DFT-PBEsol predicts that a freestanding sheet of TaMoS4 has an average DOS within approximately ±0.2 eV of the Fermi level of 0.449 states/eV per atom.

LAK predicts that HfTi2NbN4 (P4mm, No. 99) (remark: doubtful: it includes the strain energy of another functional's geometry) has a ΔHf of -1.60 eV/atom.